First-principles data

[r2SCAN] SrRuRhSb2 (space group I-4m2): DOS at the Fermi level = 0.44 per eV per atom
[r2SCAN] Sr₅Zn₂Sn (space group I4/mcm): DOS at the Fermi level = 0.74 per eV per atom
[r2SCAN] SrAg₄Si₂ (space group Cmmm): DOS at the Fermi level = 0.34 per eV per atom
[r2SCAN] CaRh2IrGa4 (space group R-3m): DOS at the Fermi level = 0.42 per eV per atom
[r2SCAN] Sc₂PdAl₃ (space group P6₃/mmc): DOS at the Fermi level = 0.61 per eV per atom
[r2SCAN] YScPtZn (space group F4̄3m): DOS at the Fermi level = 0.49 per eV per atom
[r2SCAN] LaSc₂Mg₃ (space group P4/mmm): DOS at the Fermi level = 0.87 per eV per atom
[r2SCAN] Ag5Zn2 (space group C2/c): DOS at the Fermi level = 0.24 per eV per atom